Computed values

Task: estimate the r2SCAN+U result for Ti3O5 [C2/m].
Answer: bulk modulus B_0 167 GPa

Q: What does DFT (r2SCAN) give for Zn4GeSiS4 [R3m]?
A: The bulk modulus B_0 is 77 GPa.

Task: estimate the DFT (r2SCAN) result for garnet-type Na3Li3Fe2F12.
Answer: bulk modulus B_0 48 GPa

Task: estimate the DFT (r2SCAN) result for PtHfO4 [Imma].
Answer: bulk modulus B_0 186 GPa

Q: What does r2SCAN+rVV10 give for V3WS6 [P6_322]?
A: The bulk modulus B_0 is 89 GPa.

Task: estimate the r2SCAN+rVV10 result for Sr3LaP3 [R3c].
Answer: bulk modulus B_0 48 GPa

Task: estimate the r2SCAN+rVV10 result for MgSn3Sb3Te [Pm-3m].
Answer: bulk modulus B_0 55 GPa

Task: estimate the r2SCAN+U result for Na2NiHfO4 [C2/c].
Answer: bulk modulus B_0 116 GPa